Computed values

## NpSbTe (P4/nmm)
LDA (VWN) results
magnetic moment per atom: 1.25 μ_B/atom

## WPd3Rh5 (Imm2)
MS-PBEl results
remark: doubtful: it includes the strain energy of another functional's geometry
formation energy from the elements: -0.10 eV/atom

## WSn2 (Fddd)
r2SCAN+rVV10 results
average volume per atom: 20.7 Å3/atom

## PbCdSn2Te4 (P2/m)
r²SCAN results
a-axis length: 7.740 Å
b: 4.493 Å
c lattice constant: 7.783 Å
mass per unit volume: 6.946 g/cm3
average nearest-neighbour interatomic distance: 3.142 Å
angle between the a and c axes of the conventional cell: 109.5 °

## Sr2RuAlO6 (Fm-3m), (001) biaxial strain, ε = +1%
PBEsol results
remark: not the ground state
magnetic moment per atom: 0.26 μ_B/atom

## BaPbSn2O6 (Amm2)
r²SCAN results
remark: doubtful
average volume per atom: 14.0 Å3/atom

## Ta5Os (P4/mmm)
PBEsol results
elastic stiffness coefficient c33: 338.7 GPa
elastic stiffness coefficient c44: 114.4 GPa
Poisson's ratio (Voigt–Reuss–Hill average): 0.326
polycrystalline longitudinal sound velocity: 4.550 km s⁻¹
polycrystalline shear wave velocity: 2.313 km s⁻¹
θD from the mean sound velocity: 300.5 K

## NbMoTe4 (Amm2)
rev-vdW-DF2 results
average volume per atom: 26.0 Å3/atom

## magnesia (R3m)
r²SCAN results
a-axis length: 3.251 Å
c lattice constant: 23.20 Å
mass per unit volume: 2.836 g/cm3
average nearest-neighbour interatomic distance: 1.970 Å
lab value: MgO (Fm-3m): density = 3.58 g/cm³ (Irtran 5)

## Mn2Co2Al7 (C2/m), (001) biaxial strain, ε = -1%
r²SCAN results
electronic DOS in a window of about ±0.4 eV centered on the Fermi energy: 0.375 states/eV per atom
spin polarization ratio near the Fermi energy: -19.25 %
largest on-site spin moment: 2.594 μB
total energy per atom referenced to zero strain: 2.473 meV per atom
mean in-plane stress σ∥ (positive = tensile): -2.866 GPa

## bismuth(III) arsenate (I41/amd), constrained to the BiTaO4 lattice
HSE06 results
calculated Eg (direct): 4.468 eV
median photon energy of the optical transitions: 7.931 eV

## chalcopyrite AgAlS2 (I-42d), +2% biaxial strain in the (100) plane, other dimensions held
r²SCAN results
total energy per atom referenced to zero strain: 7.392 meV per atom
mean in-plane stress σ∥ (positive = tensile): 2.747 GPa

## Fe5Co6Ga (Immm)
r²SCAN results
electronic DOS in a window of about ±0.4 eV centered on the Fermi energy: 0.268 states/eV per atom
spin polarization ratio near the Fermi energy: 7.37 %
largest on-site spin moment: 3.102 μB

## Mg2GeSe4 (Fd-3m), (001) biaxial strain, ε = -0.75%
PBEsol results
total energy per atom referenced to zero strain: 0.603 meV per atom
mean in-plane stress σ∥ (positive = tensile): -0.548 GPa

## Rb2GeBr2I2 (I4/mmm)
PET-OMat-S (machine-learned potential) results
average volume per atom: 41.5 Å3/atom

## CrV2NbN4 (C2/m)
MACE-MPA-0 (machine-learned potential) results
remark: without LO-TO splitting
top zone-centre optical mode: 531 1/cm